| Compound | Space group | System | Method | E<sub>form</sub> [eV per atom] |
|---|---|---|---|---|
| Na4Sn2Sb2IBr | R3m | - | HSE06+D3 | -0.79 |
| ordered CdSe<sub>0.25</sub>S<sub>0.75</sub> | Pm-3m | - | HSE06 | -0.62 |
| TaMoO4 | I41md | - | r²SCAN+U | -2.71 |
| FeBe<sub>4</sub> | I4/m | spin polarization neglected | r²SCAN | -0.01 |
| ScAsS | P3m1 | - | r²SCAN | -1.49 |
| Sr<sub>3</sub>Bi<sub>2</sub>O | Cmcm | - | r²SCAN+rVV10 | -1.67 |
| Lu2AlO3(PO4) | Cm | - | HSE06 | -3.22 |
| LuTaB<sub>4</sub> | P6/mmm | - | r²SCAN | -0.86 |
| CdGa<sub>12</sub>P<sub>12</sub>S | R3 | - | r²SCANh | -0.54 |
| HfZn | Pm-3m | - | r²SCAN | -0.24 |
| MgTaNb<sub>2</sub>O<sub>3</sub> | P4/mmm | - | r²SCAN | -1.62 |
| Pb2TiSnO6 | P4mm | - | r²SCAN | -2.06 |